Computed values

monolayer MoSSe (S-Mo-Se from bottom to top) on monolayer MoSe2 with AbA BcB stacking, sites lettered from the bottom, anions in capitals, strained to a common lattice
functional: DFT (LDA)
remark: not checked against measurements
valence band edge E_v relative to the vacuum above the top surface: -4.754 eV
E_C − E_vac,top: -3.925 eV

amorphous Al2O3 with 7.2 F per nm², reaction Al* + 3 F* + HCOOH(g) → Al vacancy + AlF2(HCOO)(g) + HF(g) at a top Al atom (originally bonded to 2 O and 2 F), 1.11 nm² cell
functional: HSE06-D3(BJ)//r²SCAN+rVV10
remark: r2SCAN+rVV10 missed its lab check on which materials etch; one patch of a glass that a learned potential made; the surface is metastable, as it has a lower form
overall reaction energy per removed atom: 2.87 eV

a shorted capacitor of polar (Pca21) Hf0.5Zr0.5O2 (001) between Co-ended CoSi2(001) electrodes, 8 cation planes thick, ordered alloy, fluorite-type CoSi2 strained to fit the film, abrupt single-domain model, polarization counted from cubic fluorite, polarized from bottom to top, with one O moved from the film's outermost layer into the electrode at the bottom interface, one per 53 Å², neutral cell, planes counted from the interface that the polarization points away from
functional: r²SCAN+rVV10
remark: not checked against measurements; the electrode is strained by up to 5.1%
local band energy relative to E_F in cation plane 7, with the defect minus without: -0.04 eV
local band energy relative to E_F in cation plane 8, with the defect minus without: -0.01 eV

Si0.5Ge0.5(100)-(2×1), with one Cl on each dimer atom, etch step (*Ge)(*Si)GeCl2 + HCl(g) → (*Si)GeCl3 + *GeH (HCl breaking the Ge-Ge back bond; once the site has reacted with 1 HCl), at the Ge that starts bonded to Cl at 2.17, Cl at 2.18, Si at 2.41 and Ge at 2.45 Å, whose 2.45 Å bond breaks, 1.22 nm² cell
functional: r²SCAN+rVV10
remark: includes the strain of a crowded layer; one random arrangement of the alloy
Ge-Cl distance at the transition state (a bond that the reaction forms): 2.48 Å
Ge-H distance at the transition state (a bond that the reaction forms): 1.87 Å
chlorine–hydrogen separation in the transition state for the bond that breaks: 1.47 Å
TS bond distance of the Ge–Ge bond cleaved in the reaction: 3.20 Å
lower bound on the imaginary frequency of the transition state: 549 cm⁻¹

orthorhombic Ta5B6 (No. 65), r2SCAN structure, axes a < c < b
functional: r²SCAN+SOC + Boltzmann transport with a constant mean free path
remark: not checked against measurements
transverse orbital magnetoresistance ratio averaged over three axes for field times mean free path of 100 T nm: 1.7 %
transverse orbital magnetoresistance ratio averaged over three axes for field times mean free path of 1000 T nm: 50 %
longitudinal orbital MR ratio [ρ(B) − ρ(0)]/ρ(0) at Bℓ = 100 T nm, three-axis mean: 0.57 %
longitudinal orbital MR ratio [ρ(B) − ρ(0)]/ρ(0) at Bℓ = 1000 T nm, three-axis mean: 13 %

the reaction CF3C(O)2CHC(O)CF2O* → CF3C(O)2CHC(O)CFO* + F* on Cu(111)
functional: optB88-vdW//rev-vdW-DF2
remark: the same calculation in rev-vdW-DF2 missed its lab check; the saddle is mainly another motion than the bond's breaking
intrinsic activation energy of the surface step, from the adsorbed reactant: 0.22 eV

unsupported (001) nanosheet comprising 6 cationic layers of orthorhombic Pca21-HfO2, polar axis c, with 2 H2O taken up on each face and 1 × (H⁺ taken off on the positive face and H⁺ added on the negative face) per 26 Å² cell
functional: r²SCAN+rVV10
remark: not checked against measurements
surface energy (mean of both faces, relative to the crystal and free H2O at 0 K): -0.18 J m-2
relative energy ΔE taking the bulk m-phase (P21/c) and isolated H2O at 0 K as zero: -4.8 meV per cation
total energy of the corresponding bulk phase relative to the bulk m-phase (P21/c): 44.8 meV per cation

gas-phase dissociative ionization e⁻ + Al(NMe2)3 → Al(NMe2)2⁺ + NMe2 + 2 e⁻
functional: B2GP-PLYP-D3(BJ)//ωB97X-D3(BJ)
remark: not checked against measurements
thermochemical threshold E_th(0 K): 10.18 eV

SiH3 adsorbed on Si-terminated tetragonal MoSi2(112) precovered with 16.9 Si per nm², 1.24 nm² cell
functional: rev-vdW-DF2
remark: the surface itself rearranges; the layer rearranges into a lower form than its reference; the layer has a lower arrangement that the search missed
net adsorbate charge (Bader partitioning of the electron density): 0.04 e
adsorption-induced work function change: -0.14 eV
highest unscaled harmonic adsorbate frequency ω_max: 2149 cm⁻¹

a free-standing (101) film of 7 cation layers cut from non-polar orthorhombic (Pbcn) Hf0.5Zr0.5O2, indexed on a 4.9 × 5.7 × 5.2 Å cell, Hf and Zr in alternate planes, bare
functional: r²SCAN+rVV10
remark: this method missed its lab check
bulk-referenced out-of-plane strain between cation planes 1 and 2 (labeled from the surface, two-face average): -30.7 %
bulk-referenced out-of-plane strain between cation planes 2 and 3 (labeled from the surface, two-face average): 14.9 %
bulk-referenced out-of-plane strain between cation planes 3 and 4 (labeled from the surface, two-face average): -3.0 %

Nb–Pd pair (neutral atoms, isolated), lowest electronic state found
functional: scalar-relativistic r²SCAN
ε_HOMO(R = 2.2 Å): -3.96 eV

cleavage of the Ga–O bond by HBr in water for the Ga(OH)2(H2O)-OGa(OH)2(H2O) cluster model of Ga2O3, 3 further explicit waters, etchant at 1 mol/L, its parts already together, a path on which the metal first binds the new group
functional: ωB97M-V/SMD//B3LYP-D4
remark: this method missed its lab check; in ωB97M-V/SMD it lies below a neighboring minimum, so is no barrier from that side; includes the metal's uptake of water; the metal may hold too few waters; forms with a further bridge, which can be much lower, were left out
ΔG‡(TS1) vs. separated reactants (Ga–Br formation, 25 °C): -20.2 kJ mol⁻¹

a-InGaZnO (In:Ga:Zn = 2:2:1), O atom (bonded to 1 In, 2 Ga and 1 Zn; 2.56 Å from the defect) at interstitial H (charge +1; as a hydroxyl; nearest metals Ga at 2.3 Å, Ga at 2.3 Å, Zn at 2.4 Å, Zn at 2.5 Å and In at 2.6 Å)
functional: DFT (r2SCAN)
remark: such values missed their lab check; a learned potential made the glass; includes a lasting rearrangement of the glass; the sign means little, as η is near 1
nuclear quadrupole coupling constant C_Q of ¹⁷O: 3.94 MHz
EFG asymmetry parameter η: 0.99

amorphous InGaZnO4 of low density (5.24 g/cm³), Ga atom (bonded to 4 O; 3.47 Å from the defect) at an O vacancy holding one H (charge +1; as H on metal; the missing O was bonded to 2 Ga and 1 Zn; nearest metals Ga at 1.9 Å, Zn at 2.7 Å, Ga at 3.1 Å, Zn at 3.2 Å and Ga at 3.3 Å)
functional: LAK on r²SCAN geometries
remark: such values missed their lab check; a learned potential made the glass; the sign means little, as η is near 1
⁷¹Ga QCC (C_Q): -20.6 MHz

aqueous [AsCl2(OH)], trigonal pyramidal, singlet
functional: B3LYP-D4/C-PCM with 12 explicit outer waters
mean As–Cl bond distance: 2.262 Å
average As–O(hydroxide) bond length: 1.774 Å
count of donated hydrogen bonds to outer-sphere water: 1
H-bond count with outer waters (solute as acceptor): 2

atomic I adsorbed on Si-terminated MnP-type RhSi(011) (axes b < a < c)
functional: detailed balance with unit sticking on rev-vdW-DF2
remark: this method missed its lab check on binding energies
log10 of the thermal desorption rate constant k_des in s⁻¹ at 200 °C: -13.0
log10 of the thermal desorption rate constant k_des in s⁻¹ at 300 °C: -8.3
log10 of the thermal desorption rate constant k_des in s⁻¹ at 400 °C: -5.0

amorphous In-Ga-Zn oxide (In:Ga:Zn = 4:1:1), In atom (bonded to 5 O at 2.05 to 2.23 Å), defect-free, quenched sample 1
functional: LAK on r²SCAN geometries
remark: such values missed their lab check, which had only other elements; a learned potential made the glass; the sign means little, as η is near 1
¹¹⁵In nuclear quadrupole coupling constant (C_Q): 303 MHz

cubic Al3Zr (No. 221), randomly placed Al atoms on Zr sites, 5.8 per 100 lattice sites, or 23% of the Zr sites
functional: DFT-PBEsol
density of states at the Fermi level: 0.37 states/(eV atom)

cubic Mo3Al (No. 223), free-standing 0.93 nm thick (100) film, 7 atomic layers, both faces Al/Mo-terminated, 300 K, current along the less conductive in-plane <100> axis
functional: DFT (r2SCAN)
remark: not checked against measurements
ballistic conductance per width G/W at -0.2 eV relative to the Fermi level: 7.52 G₀/nm
ballistic conductance per width G/W at -0.1 eV relative to the Fermi level: 7.77 G₀/nm
ballistic conductance per width G/W at +0.1 eV relative to the Fermi level: 6.75 G₀/nm
ballistic conductance per width G/W at +0.2 eV relative to the Fermi level: 7.24 G₀/nm

Si-substituted Pca2₁ ZrO2, 6.25% of cation sites, clamped to the polar phase's (001) plane at -2% biaxial strain, in its own lowest orientation, one quasi-random Zr30Si2O64 cell
functional: HSE06 on r²SCAN+rVV10 geometries
remark: not checked against measurements
calculated electronic band gap (counting any defect levels): 5.45 eV

F–Tl pair (neutral atoms, isolated), lowest electronic state found, relative to the separate atoms
functional: scalar-relativistic MP2
remark: not checked against measurements
interaction energy ΔE_int at 0.6 Å: 630.5 eV
interaction energy ΔE_int at 0.7 Å: 367.4 eV
interaction energy ΔE_int at 0.8 Å: 222.1 eV

α-cristobalite SiO2(101) slab with single (Q3) silanols at a coverage of 4.9 nm⁻², C atom (in C6H20InN3; bonded to 3 H and N; 1.2 Å above the adsorbate-free surface's top heavy atom) of reacted In(NMe2)3 (turned into C6H20InN3 (with H2 from the slab, on O)), coverage 0.61 per nm²
functional: r²SCAN+rVV10
remark: other products may be lower
shortest C–H bond: 1.09 Å
maximum bond distance r_max(C–H): 1.10 Å
r(C-N): 1.47 Å

O-vacancy defect near the interface of an amorphous HfO2 film on amorphous Al2O3, 1.7 Å into the amorphous HfO2 from interface 2, at a site bonded to 1 Al + 2 Hf
functional: hybrid DFT (HSE06)
remark: one site in one model; shallow levels aren't counted; includes a wider rearrangement of the stack; the carrier is trapped on other atoms nearby; a lower structure may be missing
energetically favored charge state with the Fermi level at the top of the valence band of amorphous HfO2: 2 e
q(E_F = E_CBM), a-HfO2: -1 e

cluster of 5 Au atoms on the bare TiN(100) surface, lowest heaped or upright form
functional: r²SCAN+rVV10
shortest Au-Au distance in the cluster: 2.57 Å
shortest distance to a surface Ti atom: 2.57 Å
cluster charge by Bader (QTAIM) partitioning: -1.52 e
Hirshfeld-partitioned net spin moment on the supported cluster: 0.0 μ_B
cluster adhesion energy referenced to the unrelaxed gas-phase cluster in its supported shape (positive means bound): 6.57 eV

surface obtained by adsorbing 3.4 HBr per nm² on the bare (101) face of anatase TiO2, 1.16 nm² cell
functional: HSE06//r²SCAN+rVV10
surface-modification-induced change in vacuum level relative to the electrostatic potential at the slab center: 0.82 eV

bare NiAl(110), surface Al atom (bonded to 6 Ni and 4 Al, and to O and C of the adsorbate; 0.1 Å above the adsorbate-free surface's top heavy atom) beside reacted Cr(CO)6 (split into C5CrO5 (on Al and Ni) and CO (on Ni)), coverage 1.08 per nm²
functional: r²SCAN on r²SCAN+rVV10 geometries
remark: other products may be lower
initial-state Bader charge of Al (no core hole): 2.05 e
Bader charge on core-ionised Al, counting the hole's positive charge: 1.08 e

gas-phase dissociative ionization e⁻ + SiEt(OMe)2 → SiEt(OMe)⁺ + OCH3 + 2 e⁻
functional: PBE0-D3(BJ)//ωB97X-D3(BJ)
remark: not checked against measurements
thermochemical threshold E_th(0 K): 10.89 eV

the reaction Ir(CH2CHCH2)(CO)3* → Ir(CO)3* + CH2CHCH2* on Ir(111)
functional: harmonic transition-state theory on optB88-vdW//rev-vdW-DF2
remark: the same calculation in rev-vdW-DF2 missed its lab check on barriers; it probably has a faster way to split
base-10 logarithm of the per-site reverse rate constant in s⁻¹ at 300 °C and unit coverages: 0.6
log10 of the reactive sticking probability at 300 °C: 0.0

splitting of chemisorbed MoOBr2 into adsorbed MoBr2 and an oxygen adatom on Si-terminated Mo3Si(110)
functional: harmonic transition-state theory on RPBE//rev-vdW-DF2
base-10 logarithm of the forward reaction rate constant in s⁻¹ at 200 °C: 7.8
base-10 logarithm of the forward reaction rate constant in s⁻¹ at 300 °C: 8.6
base-10 logarithm of the forward reaction rate constant in s⁻¹ at 400 °C: 9.2
base-10 logarithm of the per-site reverse rate constant in s⁻¹ at 300 °C and unit coverages: 8.9

orthorhombic ScSi (131) surface (No. 63), outer planes as cut: Sc/Si/Si/Sc at depths of 0.0/0.3/0.4/0.7 Å, axes: 4.0 × 9.9 × 3.7 Å
functional: r²SCAN+rVV10//rev-vdW-DF2
remark: not checked against measurements
electron work function: 3.58 eV

orthorhombic HfCoAs (No. 62), r2SCAN structure, axes b < a < c
functional: r²SCAN + Boltzmann transport with a constant mean free path
remark: not checked against measurements; its Fermi surface is small, so slight doping could change this greatly
transverse orbital magnetoresistance ratio averaged over three axes for field times mean free path of 100 T nm: 5.1 %
transverse orbital magnetoresistance ratio averaged over three axes for field times mean free path of 1000 T nm: 180 %
longitudinal orbital MR ratio [ρ(B) − ρ(0)]/ρ(0) at Bℓ = 100 T nm, three-axis mean: 0.72 %
longitudinal orbital MR ratio [ρ(B) − ρ(0)]/ρ(0) at Bℓ = 1000 T nm, three-axis mean: 9.9 %

gas-phase dissociative ionization e⁻ + C3H8 → iPr⁺ + H + 2 e⁻, parent molecule: propane
functional: r²SCAN-D4//ωB97X-D3(BJ)
thermochemical threshold E_th(0 K): 11.31 eV